First-principles data

vdW-DF2 gives Pd6NiAg (P4/mmm) (uniaxially strained by -0.5% along [001]) (remark: doubtful) a magnetic moment per atom of 0.2 μB per atom.